First-principles data

Calculations on ScY7Si8 (No. 12) (dopants on nearby sites) with r2SCAN meta-GGA yield a shortest distance between the two Sc atoms of 3.417 Å. Calculations on Rh5NbScZr5 (No. 1) (dopants on nearby sites) with r2SCAN meta-GGA yield a shortest distance between the two Sc atoms of 3.240 Å. Calculations on Ni4Ti7Sc (No. 8) (dopants on nearby sites) with r2SCAN meta-GGA yield a shortest distance between the two Sc atoms of 2.997 Å. With r2SCAN meta-GGA, we obtain for Nb13Sc2Ta15C15 (No. 8) (dopants far apart) a shortest distance between the two Sc atoms of 7.629 Å.